Crystal & Case & Functional & Remark & Base-10 logarithm of the reverse rate constant (s⁻¹) including zero-point energy at 125 °C & Base-10 logarithm of the reverse rate constant (s⁻¹) including zero-point energy at 400 °C \\
\hline
O-vacancy defect near the interface of an amorphous Al2O3 film on amorphous InGaZnO4 & 1.6 Å into the amorphous InGaZnO4 from interface 2, total charge +1, reaction: H in the O vacancy → the vacancy + H on a nearby anion & HISS + transition-state theory with a kT/h prefactor & one path at one site in one model; the products have a lower arrangement; not checked against measurements & 1.8 & 6.6 \\
a regular Hf-O bond near the interface of amorphous HfO2 on amorphous Al2O3 & 1.3 Å into the amorphous HfO2 from interface 1, total charge 0, reaction: Hf-O + H2 → Hf-H + H-O & RPBE + transition-state theory with a kT/h prefactor & one path at one site in one model; the bonds that change differ from those named; not checked against measurements & 5.7 & 8.9 \\
vacant O site near the interface of the HfO2/SiO2 stack on the (001) face of Si & 0.3 Å into the Si from interface 1, the upper (001) face of Si against SiO2, total charge +1, reaction: Si-H-Si → Si-Si + H on a nearby anion & r2SCAN + transition-state theory with a kT/h prefactor & one path at one site in one model; the products have a lower arrangement; not checked against measurements & -2.1 & 4.3 \\
oxygen atom at a regular site near the amorphous Al2O3/amorphous InGa3Zn2O8 interface & 6.5 Å into the amorphous InGa3Zn2O8 from interface 2, total charge +1, reaction: O-H → H on another O, sought towards the channel's middle & HSE06 + transition-state theory with a kT/h prefactor & one path at one site in one model; not checked against measurements & 9.6 & 11.2 \\
N dangling bond (backed by two Si) near the interface of nitrided SiO2 on Si0.75Ge0.25(110) strained to Si & 0.3 Å into the amorphous SiO2 from interface 2, total charge +1, reaction: N-H → bare N + H in a nearby bond & r2SCAN + transition-state theory with a kT/h prefactor & one path at one site in one model; the atom ends bonded to another, not bare; the bonds that change differ from those named; a carrier stays in the bands, so the reacting atoms have another charge; not checked against measurements & -15.5 & -3.7 \\
a Si dangling bond (backed by three Si) near the interface of SiO2 on Si(001) (model 3) & 0.8 Å into the Si from interface 2, total charge +1, reaction: Si-H + H in a bond of the channel → bare Si + H2 & HISS + transition-state theory with a kT/h prefactor & one path at one site in one model; the H2 is bound to the site; the same calculation in HSE06 missed its lab check & 8.0 & 10.2 \\
Si dangling bond (three C back bonds) near the interface of SiO2 with the polar faces of 4H-SiC & 0.8 Å into the 4H-SiC from interface 1, the Si face, (0001), of 4H-SiC against SiO2, total charge 0, reaction: Si• + NH3 → Si-NH2 + H & r2SCAN + transition-state theory with a kT/h prefactor & one path at one site in one model; an end point may not be fully relaxed; more than one step, with one saddle converged; not checked against measurements & 7.7 & 10.0 \\
a Ga dangling bond (backed by three N) near the interface of Al2O3 on Al0.25Ga0.75N(0001) & 0.9 Å into the Al0.25Ga0.75N from interface 1, the Ga face, (0001), of Al0.25Ga0.75N against Al2O3, total charge 0, reaction: Ga• + HCl → Ga-Cl + H & LC-ωPBE + transition-state theory with a kT/h prefactor & one path at one site in one model; not checked against measurements & 3.7 & 7.7 \\
oxygen monovacancy in the near-interface region of HfO2/SiO2 on (001) Si0.75Ge0.25 under Si-matched in-plane strain & 2.6 Å into the amorphous SiO2 from interface 1, the upper (001) face of Si0.75Ge0.25 against SiO2, total charge 0, reaction: among the atoms of Si-Si + H2, a step that breaks H-H and forms Hf-O, Si-H and Si-H & HSE06 + transition-state theory with a kT/h prefactor & one path at one site in one model; a more direct path may be much lower; not checked against measurements & -35.6 & -15.6 \\
an O vacancy near the interface of amorphous Al2O3 on amorphous InGaZn4O7 & 2.6 Å into the amorphous InGaZn4O7 from interface 2, total charge +2, reaction: H in the O vacancy + H on a nearby anion → the vacancy + H2 & r2SCAN + transition-state theory with a kT/h prefactor & one path at one site in one model; not checked against measurements & 8.1 & 10.3 \\
oxygen atom at a regular site near the amorphous HfO2/amorphous InGaZnO4 interface & 6.4 Å into the amorphous InGaZnO4 from interface 1, total charge +1, reaction: O-H → H on another O, sought towards the channel's middle & HSE06 + transition-state theory with a kT/h prefactor & one path at one site in one model; not checked against measurements & 9.8 & 11.3 \\
vacant O site near the interface of the Hf0.5Zr0.5O2/SiO2 stack on the (001) face of Si & 0.1 Å into the amorphous Hf0.5Zr0.5O2 from interface 2, the first interface of SiO2 with Hf0.5Zr0.5O2, total charge 0, reaction: the O vacancy + H2 → 2 H on its cations & r2SCAN + transition-state theory with a kT/h prefactor & one path at one site in one model; not checked against measurements & -9.4 & -0.1 \\
non-defect Si-O bond near the interface of a-SiO2 covered by a-HfO2 & 1.3 Å into the amorphous SiO2 from interface 1, total charge 0, reaction: Si-O + H2 → Si-H + H-O & HISS + transition-state theory with a kT/h prefactor & one path at one site in one model; the products have a lower arrangement; not checked against measurements & 1.0 & 6.1 \\
regular Si-Si bond near the interface of SiO2 on relaxed Si0.25Ge0.75(001) & 0.7 Å into the Si0.25Ge0.75 from interface 2, total charge +1, reaction: Si-H-Si → Si-Si + H on a nearby anion & HSE06 + transition-state theory with a kT/h prefactor & one path at one site in one model; the products have a lower arrangement; not checked against measurements & -2.5 & 4.0 \\
V_O defect in the vicinity of the interface between a-Al2O3 and the (11-20) surface of ZnO & 2.3 Å into the ZnO from interface 1, total charge +1, reaction: H in the O vacancy → the vacancy + H on a nearby anion & r2SCAN + transition-state theory with a kT/h prefactor & one path at one site in one model; the products have a lower arrangement; not checked against measurements & 10.0 & 11.4 \\
an N dangling bond (backed by three Ga) near the interface of SiO2 on the polar faces of GaN & 0.8 Å into the GaN from interface 2, the N face, (000-1), of GaN against SiO2, total charge 0, reaction: N• + H2 → N-H + H & r2SCAN+rVV10 + transition-state theory with a kT/h prefactor & one path at one site in one model; not checked against measurements & 5.0 & 8.5 \\
O-vacancy defect near the interface of an amorphous SiO2 film on amorphous InGaZnO4 & 2.2 Å into the amorphous InGaZnO4 from interface 2, total charge 0, reaction: the O vacancy + H2 → 2 H on its cations & HSE06 + transition-state theory with a kT/h prefactor & one path at one site in one model; the products have a lower arrangement; not checked against measurements & -2.3 & 4.2 \\
an O vacancy near the interface of amorphous HfO2 on amorphous InGaZn4O7 & 0.8 Å into the amorphous HfO2 from interface 2, total charge 0, reaction: the O vacancy + H2 → 2 H on its cations & r2SCAN+rVV10 + transition-state theory with a kT/h prefactor & one path at one site in one model; not checked against measurements & 2.6 & 7.1 \\
non-defect Hf-O bond near the interface of a-InGa3Zn2O8 covered by a-HfO2 & 3.0 Å into the amorphous HfO2 from interface 1, total charge 0, reaction: Hf-O + H2O → Hf-OH + H-O & HSE06 + transition-state theory with a kT/h prefactor & one path at one site in one model; a route with other bond changes is lower; an end point may not be fully relaxed; may include a change elsewhere in the stack; the products have a lower arrangement; not checked against measurements & 3.8 & 7.8 \\
Si2N2O/Si(001) interface & Si dangling bond (backed by three Si, a centre of the Pb family) near the interface, 0.8 Å into the Si from interface 1, total charge 0, reaction: Si• + HF → Si-F + H & HISS + transition-state theory with a kT/h prefactor & one path at one site in one model; the released atom ends up bonded, not free; an end point may not be fully relaxed; not checked against measurements & -12.7 & -2.0 \\
As DB [one Al, one Ga, one In back-bonded] near the Al$_{2}$O$_{3}$/As-terminated In$_{0.5}$Ga$_{0.5}$As(001) interface & 1.0 Å into the In0.5Ga0.5As from interface 2, the lower As-terminated (001) face of In0.5Ga0.5As against Al2O3, total charge +1, reaction: As-H → bare As + H in a nearby bond & HSE06 + transition-state theory with a kT/h prefactor & one path at one site in one model; the bonds that change differ from those named; an end point may not be fully relaxed; more than one step, with one saddle converged; the products have a lower arrangement; not checked against measurements & 5.4 & 8.7 \\
regular Ge-O bond near the interface of GeO2 on Ge(001) & 1.4 Å into the amorphous GeO2 from interface 1, total charge 0, reaction: Ge-O + HF → Ge-F + H-O & RPBE + transition-state theory with a kT/h prefactor & one path at one site in one model; may include a change elsewhere in the stack; the bonds that change differ from those named; more than one step, with one saddle converged; not checked against measurements & 7.8 & 10.1 \\
an N dangling bond (backed by two Si) near the interface of Si3N4 on the polar faces of GaN & 3.3 Å into the amorphous Si3N4 from interface 2, the N face, (000-1), of GaN against Si3N4, total charge 0, reaction: N-H → bare N + H on a nearby anion & HISS + transition-state theory with a kT/h prefactor & one path at one site in one model; not checked against measurements & 7.9 & 10.2 \\
silicon dangling bond with two N neighbors and one O neighbor, near the interface between Si(001) and Si4O5N2 & 1.9 Å into the amorphous Si4O5N2 from interface 1, total charge 0, reaction: Si• + H2O → Si-OH + H & r2SCAN+rVV10 + transition-state theory with a kT/h prefactor & one path at one site in one model; an end point may not be fully relaxed; more than one step, with one saddle converged; not checked against measurements & 5.4 & 8.7 \\
oxygen atom at a regular site near the amorphous HfO2/amorphous In2O3 interface & 1.3 Å into the amorphous In2O3 from interface 1, total charge +1, reaction: O-H → H on another O, sought towards the channel's middle & HSE06 + transition-state theory with a kT/h prefactor & one path at one site in one model; not checked against measurements & 7.8 & 10.1 \\
As_2O≡Ga• centre near the interface of Al2O3 on Ga-terminated GaAs(001) & 0.8 Å into the GaAs from interface 1, the upper cation-terminated (001) face of GaAs against Al2O3, total charge 0, reaction: Ga• + H2O → Ga-OH + H & r2SCAN + transition-state theory with a kT/h prefactor & one path at one site in one model; the released atom ends up bonded, not free; an end point may not be fully relaxed; the products have a lower arrangement; not checked against measurements & 8.2 & 10.4 \\
O-vacancy defect near the interface of an amorphous HfO2 film on amorphous In3GaZn2O8 & 1.4 Å into the amorphous HfO2 from interface 2, total charge +2, reaction: H in the O vacancy + H on a nearby anion → the vacancy + H2 & HSE06 + transition-state theory with a kT/h prefactor & one path at one site in one model; the H2 is bound to the site; an end point may not be fully relaxed; may include a change elsewhere in the stack; not checked against measurements & 9.0 & 10.8 \\
regular Si-N bond near the interface of Si3N4 on Si(001) & 0.5 Å into the Si from interface 1, total charge 0, reaction: Si-N + H2O → Si-OH + H-N & RPBE + transition-state theory with a kT/h prefactor & one path at one site in one model; not checked against measurements & 6.2 & 9.2 \\
near-interface Ga dangling bond with three N back-bonds at SiO2 on both polar faces of Al0.25Ga0.75N & 0.6 Å into the Al0.25Ga0.75N from interface 1, the metal face, (0001), of Al0.25Ga0.75N against SiO2, total charge 0, reaction: Ga• + HCl → Ga-Cl + H & r2SCAN + transition-state theory with a kT/h prefactor & one path at one site in one model; the released atom ends up bonded, not free; an end point may not be fully relaxed; may include a change elsewhere in the stack; more than one step, with one saddle converged; not checked against measurements & 4.0 & 7.9 \\
SiO2/Si0.5Ge0.5(001) strained to Si & Si dangling bond (backed by two Si and one Ge, a model of the Pb1 centre) near the interface, 1.0 Å into the Si0.5Ge0.5 from interface 1, total charge +1, reaction: Si-H + H on an anion → bare Si + H2 & HISS + transition-state theory with a kT/h prefactor & one path at one site in one model; the products have a lower arrangement; the same calculation in HSE06 missed its lab check & 10.1 & 11.5 \\
O-vacancy defect near the interface of an amorphous Al2O3 film on amorphous In3GaZn2O8 & 6.7 Å into the amorphous In3GaZn2O8 from interface 2, total charge 0, reaction: the O vacancy + H2 → 2 H on its cations & r2SCAN+rVV10 + transition-state theory with a kT/h prefactor & one path at one site in one model; an end point may not be fully relaxed; more than one step, with one saddle converged; not checked against measurements & 4.5 & 8.2 \\
Si DB with Si_2O backbonding near the Al2O3/Si(001) interface & 0.6 Å into the Si from interface 2, the lower (001) face of Si against Al2O3, total charge +1, reaction: Si-H + H on an anion → bare Si + H2 & HISS + transition-state theory with a kT/h prefactor & one path at one site in one model; the same calculation in HSE06 missed its lab check & 8.7 & 10.6 \\